DFT results

orthorhombic MnCoSi by r2SCAN meta-GGA => R at λ = 450 nm 51 %, R at λ = 550 nm 54 %, R at λ = 633 nm 54 %, R at λ = 650 nm 54 %
Pd$_4$Pt$_2$Au$_3$ (C2/m, #12) by r2SCAN meta-GGA => R at λ = 450 nm 61 %, R at λ = 550 nm 66 %, R at λ = 633 nm 69 %, R at λ = 650 nm 70 %
SrZnGaAl2 (I4mm) by r2SCAN meta-GGA => R at λ = 450 nm 56 %, R at λ = 550 nm 59 %, R at λ = 633 nm 54 %, R at λ = 650 nm 53 %
Sr$_2$Au$_4$ZnAl$_3$ (P$\bar{4}$m2, #115) by r2SCAN meta-GGA => R at λ = 450 nm 69 %, R at λ = 550 nm 69 %, R at λ = 633 nm 68 %, R at λ = 650 nm 69 %
CaIr$_2$Al$_3$ (Cmcm, #63) by r2SCAN meta-GGA => R at λ = 450 nm 40 %, R at λ = 550 nm 48 %, R at λ = 633 nm 59 %, R at λ = 650 nm 60 %
Ti5NbSb2 (P-4m2) by r2SCAN meta-GGA => R at λ = 450 nm 50 %, R at λ = 550 nm 57 %, R at λ = 633 nm 59 %, R at λ = 650 nm 59 %
Zr2TaC3 (Pnma) by r2SCAN meta-GGA => R at λ = 450 nm 39 %, R at λ = 550 nm 35 %, R at λ = 633 nm 29 %, R at λ = 650 nm 28 %
Ti4CoGe (P4/mcc) by r2SCAN meta-GGA => R at λ = 450 nm 51 %, R at λ = 550 nm 50 %, R at λ = 633 nm 51 %, R at λ = 650 nm 52 %
Fe$_2$Ge (I4/mmm, #139) by r2SCAN meta-GGA => R at λ = 450 nm 51 %, R at λ = 550 nm 52 %, R at λ = 633 nm 55 %, R at λ = 650 nm 56 %
Ti$_2$RhIr (Cmmm, #65) by r2SCAN meta-GGA => R at λ = 450 nm 52 %, R at λ = 550 nm 52 %, R at λ = 633 nm 55 %, R at λ = 650 nm 56 %
Fe$_6$CoRh (Cmmm, #65) by r2SCAN meta-GGA => R at λ = 450 nm 53 %, R at λ = 550 nm 55 %, R at λ = 633 nm 55 %, R at λ = 650 nm 55 %
Zr$_5$MoN$_6$ (C2/m, #12) by r2SCAN meta-GGA => R at λ = 450 nm 67 %, R at λ = 550 nm 72 %, R at λ = 633 nm 73 %, R at λ = 650 nm 74 %
Er$_2$Mo$_3$Si$_4$ (P2$_1$/c, #14) by r2SCAN meta-GGA => R at λ = 450 nm 47 %, R at λ = 550 nm 48 %, R at λ = 633 nm 49 %, R at λ = 650 nm 49 %
Sr$_2$Pt$_4$SnSi$_3$ (P$\bar{4}$m2, #115) by r2SCAN meta-GGA => R at λ = 450 nm 54 %, R at λ = 550 nm 62 %, R at λ = 633 nm 64 %, R at λ = 650 nm 64 %
Y$_3$Pt$_4$Ge$_2$ (C2/m, #12) by r2SCAN meta-GGA => R at λ = 450 nm 43 %, R at λ = 550 nm 41 %, R at λ = 633 nm 53 %, R at λ = 650 nm 55 %
La2Pd15Ag2 (R-3m) by r2SCAN meta-GGA => R at λ = 450 nm 55 %, R at λ = 550 nm 55 %, R at λ = 633 nm 55 %, R at λ = 650 nm 56 %
HfNi4Cu (F-43m) by r2SCAN meta-GGA => R at λ = 450 nm 50 %, R at λ = 550 nm 62 %, R at λ = 633 nm 69 %, R at λ = 650 nm 68 %
Ir$_4$Sn$_3$Si (Pm, #6) by r2SCAN meta-GGA => R at λ = 450 nm 48 %, R at λ = 550 nm 50 %, R at λ = 633 nm 54 %, R at λ = 650 nm 55 %
UMoC$_2$ (Pnma, #62) by r2SCAN meta-GGA => R at λ = 450 nm 47 %, R at λ = 550 nm 47 %, R at λ = 633 nm 50 %, R at λ = 650 nm 51 %
YRh$_5$InAs$_2$ (P4/mmm, #123) by r2SCAN meta-GGA => R at λ = 450 nm 55 %, R at λ = 550 nm 62 %, R at λ = 633 nm 65 %, R at λ = 650 nm 65 %
BiNbSe$_2$ (R$\bar{3}$m, #166) by r2SCAN meta-GGA => R at λ = 450 nm 47 %, R at λ = 550 nm 53 %, R at λ = 633 nm 56 %, R at λ = 650 nm 59 %
Hf$_3$NiPt$_2$Zn$_3$ (P$\bar{6}$2m, #189) by r2SCAN meta-GGA => R at λ = 450 nm 53 %, R at λ = 550 nm 58 %, R at λ = 633 nm 56 %, R at λ = 650 nm 56 %
Pd$_{12}$Sn$_3$Sb (P4/mmm, #123) by r2SCAN meta-GGA => R at λ = 450 nm 64 %, R at λ = 550 nm 67 %, R at λ = 633 nm 67 %, R at λ = 650 nm 66 %
ScAlSn (Cmcm, #63) by r2SCAN meta-GGA => R at λ = 450 nm 55 %, R at λ = 550 nm 52 %, R at λ = 633 nm 54 %, R at λ = 650 nm 54 %